First-principles data

Q: What does HSE06//r2SCAN+rVV10 give for the removal of one surface atom as CO(g) on diamond(100)-(2×1), with one H on each dimer atom, after adsorbing 1.0 O per nm² (1.01 nm² cell) (remark: not checked against measurements; a rebuilt layer, which a real surface needn't reach; an upper bound)?
A: The removal energy at the easiest site found, with any ligands taken from the surface is 4.26 eV.

Q: What does rev-vdW-DF2//r2SCAN+rVV10 give for the removal of one surface atom as NbH(g) on H-covered NbN(100) at a coverage of 2.6 H atoms/nm², starting from the clean surface (lateral cell area of 0.78 nm²) (remark: not checked against measurements; an upper bound)?
A: The removal energy at the easiest site found, with any ligands taken from the surface is 8.74 eV.

Task: estimate the HSE06//r2SCAN+rVV10 result for the removal of one surface atom as H2O(g) on initially bare rutile SnO2(110), after adsorbing 7.0 HBr per nm² (1.29 nm² cell) (remark: not checked against measurements; a rebuilt layer, which a real surface needn't reach; an upper bound; sensitive to the slab's thickness).
Answer: removal energy at the easiest site found, with any ligands taken from the surface 0.38 eV

Task: estimate the rev-vdW-DF2//r2SCAN+rVV10 result for the removal of one surface atom as SiH4(g) on 4H-SiC(000-1) with one H on each top C atom, after adsorbing 8.1 H per nm² (lateral cell area of 0.98 nm²) (remark: not checked against measurements; a rebuilt layer, which a real surface needn't reach; an upper bound; not fully relaxed; on the hexagonally stacked one of this polytype's two terraces).
Answer: removal energy at the easiest site found, with any ligands taken from the surface 4.08 eV

Task: estimate the HSE06//r2SCAN+rVV10 result for the removal of one surface atom as AsCl3(g) on Cl-covered GaAs(110) at a coverage of 3.0 Cl atoms/nm², starting from the clean surface (lateral cell area of 1.35 nm²) (remark: not checked against measurements; a rebuilt layer, which a real surface needn't reach; an upper bound).
Answer: removal energy at the easiest site found, with any ligands taken from the surface 4.19 eV

Q: What does HSE06//r2SCAN+rVV10 give for the removal of one surface atom as Si(g) on S-covered Si(100) at 1.7 S atoms/nm², starting from the clean p(2×2) buckled-dimer surface (lateral cell area of 1.18 nm²) (remark: not checked against measurements; an upper bound)?
A: The removal energy at the easiest site found, with any ligands taken from the surface is 5.18 eV.

Task: estimate the r2SCAN+rVV10 result for the removal of one surface atom as GaCl3(g) on GaN(0001) surface with 3/4 ML NH2 and 1/4 ML NH3 atop Ga, after substitution of Cl for 2.9 NH2 per nm² (lateral cell area of 1.05 nm²) (remark: not checked against measurements; an upper bound; the polar slab has an unscreened field).
Answer: removal energy at the easiest site found, with any ligands taken from the surface 7.74 eV

Task: estimate the RPBE//r2SCAN+rVV10 result for the removal of one surface atom as Rh(g) on Rh(111) + 4.0 I/nm² (adsorbed on the bare surface) (lateral cell area of 0.75 nm²) (remark: not checked against measurements; an upper bound; r2SCAN+rVV10's magnetism here may be an artefact).
Answer: removal energy at the easiest site found, with any ligands taken from the surface 5.94 eV

Task: estimate the r2SCAN+rVV10 result for the removal of one surface atom as Ge(g) on 6.5 O atoms nm⁻² on initially bare Si0.5Ge0.5(100) with p(2×2) buckled dimers (lateral cell area of 1.23 nm²) (remark: not checked against measurements; a rebuilt layer, which a real surface needn't reach; an upper bound; one random arrangement of the alloy).
Answer: removal energy at the easiest site found, with any ligands taken from the surface 5.65 eV

Task: estimate the r2SCAN+rVV10 result for the removal of one surface atom as AuCl(g) on Au(111) + 13.7 Cl/nm² (adsorbed on the bare surface) (lateral cell area of 0.87 nm²) (remark: not checked against measurements; a rebuilt layer, which a real surface needn't reach; an upper bound).
Answer: removal energy at the easiest site found, with any ligands taken from the surface 3.14 eV

Task: estimate the rev-vdW-DF2//r2SCAN+rVV10 result for the removal of one surface atom as TaO(g) on Ta(110) + 26.1 O/nm² (adsorbed on the bare surface) (lateral cell area of 0.92 nm²) (remark: not checked against measurements; a rebuilt layer, which a real surface needn't reach; an upper bound).
Answer: removal energy at the easiest site found, with any ligands taken from the surface 7.37 eV

Task: estimate the RPBE//r2SCAN+rVV10 result for the removal of one surface atom as Zr(g) on initially bare ZrN(100), after adsorbing 14.3 Br per nm² (0.84 nm² cell) (remark: not checked against measurements; a rebuilt layer, which a real surface needn't reach; an upper bound; its electronic state is in doubt; may include the layer's own relaxation).
Answer: removal energy at the easiest site found, with any ligands taken from the surface 12.87 eV

Task: estimate the rev-vdW-DF2//r2SCAN+rVV10 result for the removal of one surface atom as PI3(g) on initially bare InP(110), after adsorbing 12.2 I per nm² (1.47 nm² cell) (remark: not checked against measurements; a lower structure may exist; a rebuilt layer, which a real surface needn't reach; an upper bound).
Answer: removal energy at the easiest site found, with any ligands taken from the surface 1.54 eV

Q: What does rev-vdW-DF2//r2SCAN+rVV10 give for the removal of one surface atom as SrCl2(g) on bare TiO2-terminated tetragonal SrTiO3(001) after adsorption of 14.9 HCl per nm² (lateral cell area of 1.21 nm²) (remark: not checked against measurements; a rebuilt layer, which a real surface needn't reach; an upper bound)?
A: The removal energy at the easiest site found, with any ligands taken from the surface is 4.26 eV.

Task: estimate the HSE06//r2SCAN+rVV10 result for the removal of one surface atom as GeI(g) on I-covered Ge(100) at 4.7 I atoms/nm², starting from the clean p(2×2) buckled-dimer surface (lateral cell area of 1.28 nm²) (remark: not checked against measurements; an upper bound).
Answer: removal energy at the easiest site found, with any ligands taken from the surface 4.32 eV

Task: estimate the HSE06//r2SCAN+rVV10 result for the removal of one surface atom as NH3(g) on a-Si2N2O surface with 1.7 NH2, 3.4 OH and 3.4 NH per nm², after 3.4 HCl per nm² have adsorbed (lateral cell area of 1.18 nm²) (remark: not checked against measurements; a rebuilt layer, which a real surface needn't reach; an upper bound; one patch of a glass that a learned potential made; the starting surface has a lower form).
Answer: removal energy at the easiest site found, with any ligands taken from the surface 1.11 eV